Q: What does r2SCAN give for LiCuSb (P4/nmm)?
A: The ΔHf is -0.34 eV atom⁻¹.